Calculations on a La atom occupying a Zr lattice site adjacent to a H interstitial in hafnium zirconate (HfZrO4) [Pc, No. 7] (polar orthorhombic phase, Hf and Zr in alternate (001) planes, charge +1, spin 1/2, about C1 symmetry, nucleus: Zr with 7 O at 2.02 to 2.27 Å, 2.12 Å from the atom with the most spin) with DD-PBE0 on HSE06 geometries (remark: a lower, rearranged state exists; the isotropic part lacks core polarization) yield an axial ⁹¹Zr hyperfine coupling b (A∥ = a + 2b) of -0.81 MHz. Calculations on a Hf atom occupying a Zr lattice site adjacent to a N atom occupying an O lattice site in monoclinic zirconium(IV) oxide (charge 0, spin 1/2, on the O site with 3 Zr at a mean 2.09 Å, about C1 symmetry, nucleus: Zr with 6 O at 2.04 to 2.27 Å and 1 N at 2.20 Å, 2.2 Å from the atom with the most spin) with PBEsol on HSE06 geometries (remark: this charge is never the stable one; the isotropic part lacks core polarization) yield an axial ⁹¹Zr hyperfine coupling b (A∥ = a + 2b) of 0.41 MHz.